Simulation summary

Zr2Sn in Pnma, (010) surface
functional: DFT (r2SCAN)
workfunction: 4.03 eV

rhombohedral Sn2Te5 in R-3m
functional: r2SCAN+rVV10
V/N: 31.5 Å^3/atom

orthorhombic ordered Mg0.25Zn0.75O in Pmn2_1, (010) facet
functional: RPBE
remark: on (010), C next to Zn, H to O
activation barrier E_a for dissociating gaseous CH4 on the surface, calculated with the RPBE functional: 1.12 eV
transition-state energy E_TS for dissociative adsorption of CH4 with the RPBE functional: 1.12 eV
DFT-RPBE energy of side-by-side CH4 dissociation products: 0.10 eV

orthorhombic PbAl2O4 (lead aluminate) in Pna2_1
functional: DFT (r2SCAN)
modulus of elasticity in shear: 27 GPa
Young's modulus: 67 GPa

Nb12N13 in P63/m
functional: DFT (r2SCAN)
B_0: 303 GPa

tetragonal ordered Sn0.2Ge0.8 in I4_1/a
functional: DFT (r2SCAN)
V/N: 25.2 Å^3/atom

orthorhombic InClF2 in Imma, (010) facet
functional: r2SCAN+rVV10
remark: about 0.5 eV more on a face of like energy
ionisation energy I at the semilocal level: 8.52 eV
electron affinity at the semilocal level: 6.26 eV

cubic SnSe2 (tin(IV) selenide) in Fd-3m
functional: r2SCAN+rVV10
magnetization M: 0.00 Bohr magnetons per atom